Calculated properties

When the (001) face of NbNiB2 (space group #62) (12.2 Å film) is calculated with hybrid DFT (HSE06), the theoretical band gap is 0.0 eV. When Nb2MoSi2 (space group #127) is calculated with hybrid DFT (HSE06), the DOS within ~0.4 eV of EF is 0.474 states/eV per atom.